hydroxylated α-Al2O3 substrate, (0001) face, bridging OH site density 15.3 nm⁻², reaction O-H* + SiH2(NEt2)2 → O-SiH2(NEt2)* + HNEt2 (first ligand exchange), cell cross-section 1.37 nm² parallel to the surface / HSE06-D3(BJ)//r²SCAN+rVV10 (remark: not checked against measurements) / adsorption energy before reaction (negative if bound) -0.90 eV / reaction energy (from the separated reactants to the separated products) -0.89 eV / reaction energy (from the separated reactants to the separated products, at the best site found) -1.21 eV / reaction energy (from the separated reactants to the adsorbed products, before desorption) -1.51 eV / desorption energy of the gaseous product 0.63 eV
amorphous SiO2 with 4.1 OH per nm², reaction O-H* + AlMe2(OiPr) → O-AlMe(OiPr)* + CH4 (first ligand exchange), 1.45 nm² cell / HSE06-D3(BJ)//r²SCAN+rVV10 (remark: not checked against measurements; one patch of a glass that a learned potential made; the reference surface relaxed to a lower form) / adsorption energy before reaction (negative if bound) -1.82 eV / reaction energy (from the separated reactants to the separated products) -3.07 eV / reaction energy (from the separated reactants to the adsorbed products, before desorption) -2.31 eV
otherwise H-terminated Si(001)-(2×1), reaction Si4H10(g) → Si2H5* + Si2H5* (dissociative adsorption) at the two atoms of one dimer (bare Si and bare Si), cell cross-section 2.36 nm² parallel to the surface / HSE06-D3(BJ)//r²SCAN+rVV10 (remark: not checked against measurements) / adsorption energy before reaction (negative if bound) -1.10 eV / reaction energy (from the separated reactants to the product) -3.16 eV
otherwise hydrogen-covered (0001) face of GaN subjected to +1.5% strain parallel to the surface, reaction NH3(g) + CH3* → NH2* + CH4(g) (exchange with a surface group; the molecule's H atom bonds to the surface group's C atom, and the rest of the molecule stays on the surface) at a surface Ga atom, H coverage of 3/4 monolayer, adjacent Ga-H group, surface supercell of 1.08 nm² / ωB97M-V//r²SCAN+rVV10 (remark: not checked against measurements) / adsorption energy before reaction (negative if bound) -1.96 eV / reaction energy (from the separated reactants to the separated products) -0.61 eV / reaction energy (from the separated reactants to the adsorbed products, before desorption) -0.67 eV / desorption energy of the gaseous product 0.07 eV
otherwise H-covered 4H-SiC(000-1), reaction C2H4(g) → C2H4* (addition to dangling bonds; one C atom bonds to the bare site) at a bare C atom, a neighbouring C bears H, 0.98 nm² cell / rev-vdW-DF2//r²SCAN+rVV10 (remark: not checked against measurements) / adsorption energy before reaction (negative if bound) -0.20 eV / reaction energy (from the separated reactants to the product) -0.78 eV
clean TiO2 anatase (101), etch step ClF3(g) → ClF2 (on 1 O) + F (on 1 Ti) (ClF3 breaking its Cl-F bond), computational cell spanning 1.16 nm² in the surface plane / HSE06-D3(BJ)//r²SCAN+rVV10 (remark: not checked against measurements) / adsorption energy before reaction (negative if bound) -0.78 eV / reaction energy (from the separated reactants to the product) -1.26 eV
Cl-covered Si(001)-2×1, reaction P(SiH3)3(g) + Cl* → P(SiH3)2* + SiH3Cl(g) (exchange with a surface group; the two bonds swap partners) at a surface Ge atom next to Ge, 2.36 nm² cell / ωB97M-V//r²SCAN+rVV10 with a CCSD(T) cluster correction (remark: not checked against measurements) / adsorption energy before reaction (negative if bound) -0.39 eV / reaction energy (from the separated reactants to the separated products) -0.51 eV / reaction energy (from the separated reactants to the adsorbed products, before desorption) -0.35 eV
CaF2(111), ligand transfer F* + BCl3 → Cl* + BFCl2, which hands Cl to a top Ca atom (originally bonded to 7 F), 1.52 nm² cell / RPBE//r²SCAN+rVV10 (remark: not checked against measurements) / adsorption energy before reaction (negative if bound) -0.15 eV / reaction energy (from the separated reactants to the separated products) -0.53 eV / reaction energy (from the separated reactants to the adsorbed products, before desorption) -0.30 eV / desorption energy of the gaseous product -0.23 eV
β-Si3N4(0001) at surface densities of 6.0 F nm⁻² and 6.0 NH nm⁻², etch step (*N)2SiF2 + HF(g) → (*N)SiF3 + *NH (HF breaking the Si-N back bond; once the site has reacted with 1 HF; the site also has a dative bond to *NH2), computational cell spanning 1.50 nm² in the surface plane / HSE06-D3(BJ)//r²SCAN+rVV10 (remark: not checked against measurements; a lower adsorbed state, with the proton already passed, may exist) / adsorption energy before reaction (negative if bound) -0.34 eV
bare β-Ga2O3(010), ligand transfer O* + SOCl2 → O-SOCl* + Cl*, which hands Cl to a top Ga atom (originally bonded to 3 O), 1.37 nm² cell / HSE06-D3(BJ)//r²SCAN+rVV10 (remark: not checked against measurements; the surface is metastable, as it has a lower form) / adsorption energy before reaction (negative if bound) -1.25 eV / reaction energy (from the separated reactants to the product) -3.29 eV / reaction energy (from the separated reactants to the product, at the best site found) -3.79 eV
HfF4(100) slab, ligand transfer F* + Hacac → acac* + HF, which hands acac to a top Hf atom (originally bonded to 6 F), simulation cell with a 1.52 nm² cross-section parallel to the surface / rev-vdW-DF2//r²SCAN+rVV10 (remark: not checked against measurements) / adsorption energy before reaction (negative if bound) -1.70 eV / reaction energy (from the separated reactants to the separated products) -0.91 eV / reaction energy (from the separated reactants to the adsorbed products, before desorption) -1.27 eV / desorption energy of the gaseous product 0.36 eV / reaction energy (from the separated reactants to the separated products, in the surface's lowest form found) -1.00 eV
H-terminated Ge(110) (one H per surface Ge atom), etch step (*Ge)(*GeH)2GeH + NH3(g) → (*Ge)(*GeH)GeH(NH2) + *GeH2 (NH3 breaking the Ge-Ge chain bond), computational cell spanning 1.36 nm² in the surface plane / RPBE//r²SCAN+rVV10 (remark: not checked against measurements) / adsorption energy before reaction (negative if bound) 0.05 eV / reaction energy (from the separated reactants to the product) 1.76 eV
clean Si(001)-(2×1) with one P substituted at the closest like top-layer site that is not bonded to the reaction site, reaction PH3(g) → PH2* + H* (dissociative adsorption) at the two atoms of one dimer (bare Si and bare Si), cell cross-section 2.36 nm² parallel to the surface / rev-vdW-DF2//r²SCAN+rVV10 (remark: not checked against measurements; the adsorbed state is at another site) / adsorption energy before reaction (negative if bound) -1.15 eV